{"formula": "OH overlayer on the Al/Cu-terminated η2-CuAl(001) surface, indexed with b < c < a", "case": "simulation cell of 1.23 nm² in the surface plane", "xc": "r2SCAN+rVV10//rev-vdW-DF2", "remark": "not checked against measurements; the surface itself rearranges; lies above a mixture of thinner and denser layers in rev-vdW-DF2", "mean reaction energy per adsorbate for forming the adlayer from H2O(g) and H2(g), at 2.4 nm⁻² [eV]": -1.50}
{"formula": "an adlayer of ZrCp on Al-terminated D023-ZrAl3(110)", "case": "1.47 nm² cell", "xc": "r2SCAN+rVV10//rev-vdW-DF2", "remark": "not checked against measurements; a forced packing, past saturation; may be too high, as it was run without spin", "average formation energy per adsorbate at a coverage of 5.4 nm⁻², relative to bulk Zr and gas-phase CH4 and H2 [eV]": 5.37}
{"formula": "an adlayer of atomic C on Al-terminated Ni2Al3(10-11)", "case": "1.21 nm² cell", "xc": "r2SCAN+rVV10//rev-vdW-DF2", "remark": "not checked against measurements; the surface itself rearranges", "mean reaction energy per adsorbate for forming the adlayer from CH4(g) and H2(g), at 9.9 nm⁻² [eV]": 2.09, "mean reaction energy per adsorbate for forming the adlayer from CH4(g) and H2(g), at 12.4 nm⁻² [eV]": 2.39}
{"formula": "adlayer of Cp on Al/Cu-terminated θ-CuAl2(101)", "case": "simulation cell of 1.88 nm² in the surface plane", "xc": "RPBE//rev-vdW-DF2", "remark": "not checked against measurements", "mean reaction energy per adsorbate for forming the adlayer from CH4(g) and H2(g), at 0.5 nm⁻² [eV]": 6.55, "mean reaction energy per adsorbate for forming the adlayer from CH4(g) and H2(g), at 1.1 nm⁻² [eV]": 6.61, "mean reaction energy per adsorbate for forming the adlayer from CH4(g) and H2(g), at 1.6 nm⁻² [eV]": 6.64, "mean reaction energy per adsorbate for forming the adlayer from CH4(g) and H2(g), at 2.1 nm⁻² [eV]": 6.68, "mean reaction energy per adsorbate for forming the adlayer from CH4(g) and H2(g), at 3.2 nm⁻² [eV]": 6.92, "mean reaction energy per adsorbate for forming the adlayer from CH4(g) and H2(g), at 4.3 nm⁻² [eV]": 7.16}
{"formula": "an adlayer of CH3CH(CH2)CH3 on Al/Ru-terminated RuAl(110)", "case": "1.01 nm² cell", "xc": "RPBE//rev-vdW-DF2", "remark": "not checked against measurements", "mean reaction energy per adsorbate for forming the adlayer from CH4(g) and H2(g), at 1.0 nm⁻² [eV]": 3.31, "mean reaction energy per adsorbate for forming the adlayer from CH4(g) and H2(g), at 2.0 nm⁻² [eV]": 3.36, "mean reaction energy per adsorbate for forming the adlayer from CH4(g) and H2(g), at 3.0 nm⁻² [eV]": 3.47, "mean reaction energy per adsorbate for forming the adlayer from CH4(g) and H2(g), at 3.9 nm⁻² [eV]": 3.65, "mean reaction energy per adsorbate for forming the adlayer from CH4(g) and H2(g), at 4.9 nm⁻² [eV]": 4.11}
{"formula": "adlayer of NiCp on Al-terminated NiAl(100)", "case": "simulation cell of 1.49 nm² in the surface plane", "xc": "rev-vdW-DF2", "remark": "not checked against measurements", "average formation energy per adsorbate at a coverage of 0.7 nm⁻², relative to bulk Ni and gas-phase CH4 and H2 [eV]": 3.53, "average formation energy per adsorbate at a coverage of 1.3 nm⁻², relative to bulk Ni and gas-phase CH4 and H2 [eV]": 3.59, "average formation energy per adsorbate at a coverage of 2.0 nm⁻², relative to bulk Ni and gas-phase CH4 and H2 [eV]": 3.63, "average formation energy per adsorbate at a coverage of 2.7 nm⁻², relative to bulk Ni and gas-phase CH4 and H2 [eV]": 3.68, "average formation energy per adsorbate at a coverage of 3.3 nm⁻², relative to bulk Ni and gas-phase CH4 and H2 [eV]": 3.97, "average formation energy per adsorbate at a coverage of 4.0 nm⁻², relative to bulk Ni and gas-phase CH4 and H2 [eV]": 4.38}
{"formula": "CN adsorbed on Ir(100)", "case": "simulation cell of 1.19 nm² in the surface plane", "xc": "optB88-vdW//rev-vdW-DF2", "integral formation energy per adsorbate at 10.1 nm⁻² coverage, vs. CH4(g), NH3(g) and H2(g) [eV]": 2.41, "integral formation energy per adsorbate at 11.8 nm⁻² coverage, vs. CH4(g), NH3(g) and H2(g) [eV]": 2.70, "integral formation energy per adsorbate at 13.4 nm⁻² coverage, vs. CH4(g), NH3(g) and H2(g) [eV]": 2.89}
{"formula": "SiF adsorbed on Rh(100)", "case": "simulation cell of 1.16 nm² in the surface plane", "xc": "rev-vdW-DF2", "remark": "lies above a mixture of thinner and denser layers in rev-vdW-DF2", "integral formation energy per adsorbate at 2.6 nm⁻² coverage, vs. HF(g), SiH4(g) and H2(g) [eV]": -3.87}